Simulation summary

- monoclinic zirconia, F–F complex (F_i–F_O), charge -1, spin 1/2, on the O site with 3 Zr at a mean 2.09 Å, about C1 symmetry, nucleus: Zr with 7 O at 2.07 to 2.32 Å, 3.37 Å from the atom with the most spin: DD-PBE0 on HSE06 geometries (remark: hardly checked against measurements for such a metal; much of the isotropic part may be the PAW potential's error; the isotropic part is numerically unsure by about 3 MHz; the orbital term is left out, and may be large; the isotropic part lacks core polarization) ⁹¹Zr Fermi contact term A_iso 15.7 MHz